Calculated properties

Ge(100)-(2×1), with one H on each dimer atom, etch step (*Ge)2(*GeH)Ge• + CF4(g) → (*Ge)2(*GeH)GeF + CF3(g) (the dangling bond taking F from CF4), 1.28 nm² cell; HSE06-D3(BJ)//r2SCAN+rVV10 (remark: its k-points omit Γ, so the gap may be too wide); lowest unoccupied eigenvalue of the reacted slab, referenced to the vacuum level, with no gas-phase products present: -3.67 eV
hydroxylated m-HfO₂(001) slab carrying 7.6 bridging OH groups per square nanometre, reaction O-H* + O-ZnEt* → (O)2Zn* + C2H6 (later ligand exchange; following O-H* + ZnEt2 → O-ZnEt* + C2H6; the grafted Zn is bonded to two O and one OH of the surface), in-plane supercell area of 1.06 nm²; HSE06-D3(BJ)//r2SCAN+rVV10; lowest unoccupied eigenvalue of the final-state slab (E_vac = 0, any gas-phase product removed): -2.67 eV